DFT results

## V3Mo2 [R-3m], uniaxial strain ε = -0.75% along [0001]
r2SCAN results
V/N: 14.1 Å³/atom